DFT results

crystal, symmetry, system, theory, remark, Voronoi spin population of the atom [electrons]
diamond cubic silicon, "Fd-3m, No. 227", "nearest-neighbor B_Si–Au_Si pair, charge 0, spin 1, about C1 symmetry, nucleus: Au with 1 B at 2.27 Å and 3 Si at 2.47 to 2.49 Å, part of the defect, 2.27 Å from the atom with the most spin", PBEsol on HSE06 geometries, the ground state is unsure, 0.263